First-principles data

D03 Mg3Tb, (110) slab, 5.1 Å thick | PBEsol | net magnetization: 1.48 Bohr magnetons per atom
Rb2PdCl3I (Amm2), (110) surface, 8.2 Å film | r2SCAN | γ_surf: 0.19 J m⁻²
MgZn7SeTe7 (Cm) | r2SCAN | calculated largest spacing between adjacent energy levels near the Fermi level: 1.882 eV | calculated energy gap between occupied and unoccupied states: 1.882 eV
In5AlSb6 (P-4m2), neutral V_Sb (site 3 of 3), 24 atoms per supercell, pure elements as reference | PBEsol | E_f: 2.26 eV